Within r²SCAN, the Zr-Cu-Ga compound Zr3Cu4Ga2 (C2/m, #12) is found to have an average volume per atom of 16.2 Å³/atom. Mg6NiIn2 (P-62m) was studied in r²SCAN, where its average volume per atom equals 20.6 Å³/atom. the yttrium platinum boride YPt3B (P4mm, #99) was studied in r²SCAN, where its average volume per atom equals 15.8 Å³/atom. the potassium mercury manganese bromide KHgMnBr6 (P-31c, #163) was studied in r2SCAN+U+rVV10, where its average volume per atom equals 32.3 Å³/atom. the Ba-Sn-Bi compound BaSn2Bi2 (I4/mmm, #139) was studied in r2SCAN+rVV10, where its average volume per atom equals 34.9 Å³/atom. C11H14N4 (P-1, #2) was studied in r2SCAN+rVV10, where its average volume per atom equals 8.4 Å³/atom. AgTa(PO4)2 (C2/m, #12) was studied in r²SCAN, where its average volume per atom equals 15.2 Å³/atom. Within r²SCAN, the Mg-In-Sn compound Mg2InSn3 (P4/mmm, #123) is found to have an average volume per atom of 24.9 Å³/atom. the Ba-Cu-In compound Ba2Cu2In (Cmmm, #65) was studied in r²SCAN, where its average volume per atom equals 29.8 Å³/atom. Within r²SCAN, the Nb-Rh-Au compound NbRhAu (I4mm, #107) is found to have an average volume per atom of 16.4 Å³/atom. Within r2SCAN+U, the gallium vanadium fluoride GaVF3 (Pm-3m, #221) is found to have an average volume per atom of 14.1 Å³/atom. Within r²SCAN, the Fe-Ir compound Fe3Ir (P2/m, #10) is found to have an average volume per atom of 12.8 Å³/atom. Rb2TaCl4F2 (C2/m) was studied in r2SCAN+rVV10, where its average volume per atom equals 25.2 Å³/atom. the Mg-Zn-Al compound Mg16ZnAl12 (Cm, #8) was studied in r²SCAN, where its average volume per atom equals 19.4 Å³/atom. C13H9Cu2IN4 (P2_1/m, #11) was studied in r2SCAN+rVV10, where its average volume per atom equals 10.6 Å³/atom. the Ti-Ni-Al compound TiNi3Al2 (P-3m1, #164) was studied in r²SCAN, where its average volume per atom equals 12.3 Å³/atom.